Compound & Symmetry & Method & net magnetic moment μ [μB/atom] \\
\hline
MoCsF4 & Pmna & GGA-PBE & 0.00 \\